Calculated properties

Crystal  Symmetry  Functional  Theoretical largest gap near E<sub>F</sub> [eV]  Theoretical HOMO-LUMO gap [eV]
CsY<sub>2</sub>F<sub>7</sub>  Cmmm  r²SCANh  8.498  8.498